{"compound": "a single Mo adatom on monolayer 1T-SnS2", "method": "transition-state theory on PBEsol", "remark": "the same calculation in r2SCAN+rVV10 missed its lab check on barriers; functionals disagree on its spin; the prefactor is assumed, and may be tenfold off", "jump rate per path along the easiest diffusion direction at 25 °C [s⁻¹]": 1.7e-17, "jump rate per path along the easiest diffusion direction at 100 °C [s⁻¹]": 1.9e-11, "jump rate per path along the easiest diffusion direction at 250 °C [s⁻¹]": 0.00015, "jump rate per path along the easiest diffusion direction at 400 °C [s⁻¹]": 1.1}
{"compound": "C49 HfSi₂", "system": "monocrystalline with (011) top facet, current flow in the plane of that facet and normal to [100], zero surface specularity", "method": "r2SCAN + a Boltzmann size-effect model", "remark": "not checked against measurements; its bulk resistivity comes from a calculation that missed its lab check", "resistivity of a 5 nm wide square wire at 295 K [micro-ohm cm]": 125, "resistivity of a 10 nm wide square wire at 295 K [micro-ohm cm]": 79.7, "resistivity of a 20 nm wide square wire at 295 K [micro-ohm cm]": 56.6}
{"compound": "the gas-phase dissociative electron attachment e⁻ + Ru(dmbd) → Ru⁻ + dmbd", "system": "dmbd: 2,3-dimethylbutadiene", "method": "ωB97M-V//ωB97X-D3(BJ)", "remark": "not checked against measurements; an atom's spin-orbit lowering may be too small", "thermochemical threshold at 0 K [eV]": 1.41}
{"compound": "PH₃ on the unpassivated, Ti-terminated (111) surface of TiN", "system": "coverage 1.08 per nm², reacted: split into PH (on Ti) and 2 × H (on Ti), 2 P-H bonds opened", "method": "RPBE", "remark": "the same calculation in r2SCAN+rVV10 missed its lab check; the slab's magnetism is unchecked; other products may be lower", "adsorption energy with surface reaction, referenced to the gas-phase molecule (exothermic negative) [eV]": -4.27}
{"compound": "amorphous InGaZnO4 of low density (5.53 g/cm³)", "system": "Ga atom (neighbours O at 1.83, 1.92 and 1.92 Å; H at 1.53 Å; nearest metal Ga at 2.73 Å; 1.53 Å from the defect) at interstitial H (charge -1; as H on metal; nearest metals Ga at 1.5 Å, Ga at 2.5 Å, Zn at 2.8 Å, Ga at 3.3 Å and Ga at 3.4 Å)", "method": "r2SCAN meta-GGA", "remark": "not checked against measurements; a learned potential made the glass; usually not the lowest form at this charge; includes a lasting rearrangement of the glass; without the cell's charged background, about 0.2 eV higher per unit of positive charge; with the core hole its sign may differ", "Ga 1s binding energy shift in the initial-state approximation, relative to the Ga mean in the pristine film [eV]": -0.10, "initial-state ΔBE(Ga 1s) vs. the same atom without the defect [eV]": -0.47}
{"compound": "Al3Ir", "space_group": "P63/mmc", "system": "(10-10) top surface, current along [-12-10], single crystal with fully diffuse surfaces", "method": "r2SCAN + a Boltzmann size-effect model", "remark": "not checked against measurements; its bulk resistivity comes from a calculation that missed its lab check; the lattice has imaginary phonons at 295 K in one or more functionals", "295 K resistivity of a 5 nm-thick film [micro-ohm cm]": 62.6, "295 K resistivity of a 10 nm-thick film [micro-ohm cm]": 46.4, "295 K resistivity of a 20 nm-thick film [micro-ohm cm]": 36.2}
{"compound": "wurtzite Al₀.₈₃Sc₀.₁₇N with oxygen substituted on 12.5% of anion sites and a compensating cation-vacancy concentration of 4.17% of cation sites", "system": "relaxed lattice parameters and positions (zero stress), one Al₃₈Sc₈N₄₂O₆ SQS, no configurational averaging", "method": "DFT-LDA", "basal-plane static dielectric constant at fixed strain": 8.54, "static relative permittivity ε_r along c at constant strain": 13.37}
{"compound": "TiO₂(101) (anatase, clean surface)", "system": "ordered monolayer of the sulfonic acid C4H10O3S (R-SO3H → RSO3* + H*, R = butyl, H* on a surface anion), packing density 2.58 molecules/nm², 1 per supercell", "method": "r2SCAN+rVV10 on rev-vdW-DF2 geometries", "remark": "this kind of calculation missed its lab check; such changes were mostly too negative", "coating-induced work function change Δφ from the vacuum level shift under flat-band conditions [eV]": -0.14}